formula, symmetry, functional, result, experiment
TiZrB4, P6/mmm, r²SCAN, theoretical density 5.37 g/cm^3; decomposition energy ΔEd (compound minus competing phases) 19 meV/atom; cohesive energy 6.93 eV per atom; density of states at the Fermi level 0.12 per eV per atom, -
CeNH, F-43m, r²SCAN, theoretical density 6.46 g/cm^3; cohesive energy 4.90 eV per atom, -
Lu7Ni2Te2, Imm2, GGA-PBE, theoretical density 9.75 g/cm^3; decomposition energy ΔEd (compound minus competing phases) -14 meV/atom; cohesive energy 4.60 eV per atom; density of states at the Fermi level 0.84 per eV per atom, -
Al2Pd3Sr, P6/mmm, r²SCAN, theoretical density 6.91 g/cm^3; decomposition energy ΔEd (compound minus competing phases) -26 meV/atom; cohesive energy 4.40 eV per atom; density of states at the Fermi level 0.22 per eV per atom, -
MnKO2, P21/m, r2SCAN+U+rVV10, theoretical density 3.95 g/cm^3, -
CoNb2S4, Pc, r2SCAN+rVV10, theoretical density 4.93 g/cm^3; cohesive energy 5.52 eV per atom; density of states at the Fermi level 0.207 per eV per atom, -
PbMn2As2, I4/mmm, r²SCAN, theoretical density 7.18 g/cm^3; decomposition energy ΔEd (compound minus competing phases) 94 meV/atom; cohesive energy 3.27 eV per atom; density of states at the Fermi level 0.20 per eV per atom, -
RbI, I4/mcm, GGA-PBE, theoretical density 2.42 g/cm^3; decomposition energy ΔEd (compound minus competing phases) 49 meV/atom; cohesive energy 2.51 eV per atom, "RbI (NaCl structure, Fm-3m): cohesive energy 2.71 eV per atom; RbI (cubic, Fm-3m): density 3.551 g/cm³ (single crystal, 300 K)"